Calculated properties

With HSE06 hybrid DFT, we obtain for a (010)-oriented surface of Be2 Mg1 S3 (Cc) (slab thickness = 10.9 Å) a calculated smallest valence-to-conduction band gap at the same k-point of 4.406 eV.

Calculations on a (001)-oriented film of Cd1 Hg1 Te2 (thickness ≈ 12 Å, indices referred to the ordered cell, S substituted for the outermost Te) with HSE06 hybrid DFT yield a calculated smallest valence-to-conduction band gap at the same k-point of 1.205 eV.